Calculated properties

[PBEsol on HSE06 geometries] θ-Al2O3, pair made of hafnium substituting for aluminum and a missing oxygen atom, charge 0, spin 1/2, on the Al site with 6 O at a mean 1.93 Å and the O site with 3 Al at a mean 1.79 Å, about Cs symmetry, nucleus: Al with 4 O at 1.74 to 1.80 Å, 5.07 Å from the atom with the most spin, mean of 2 alike (remark: the isotropic part lacks core polarization): isotropic hyperfine parameter a for ²⁷Al = 16.4 MHz, ²⁷Al dipolar hyperfine coupling b (A∥ = a_iso + 2b) = 1.08 MHz
[r2SCAN] Mo (Im-3m, No. 229), substitutional Al-P pair (both on Mo sites), 108-site supercell, 3.23 Å apart, on lattice sites 3.15 Å apart, sharing 4 host neighbours (remark: this method missed its lab check on indium's pairs in Cu and Ag): pair binding energy (positive when binding is favorable) = -0.162 eV